Computed values

We ran MACE-MPA-0 (machine-learned potential) on Bi1 Hf2 K1 O6 [No. 146] (remark: without LO-TO splitting) and found that its top zone-centre optical mode is 751 1/cm.